Crystal  Method  Remark  Rate per path of descending the step by exchange (25 °C) [s⁻¹]  Rate per path of descending the step by exchange (100 °C) [s⁻¹]  Rate per path of descending the step by exchange (250 °C) [s⁻¹]  Rate per path of descending the step by exchange (400 °C) [s⁻¹]
a single Ti adatom at a close-packed step of Cu(100)  transition-state theory on r²SCAN+rVV10  this method missed its lab check on barriers; the prefactor is assumed, and may be tenfold off  94000  3.1e+06  1.7e+08  1.5e+09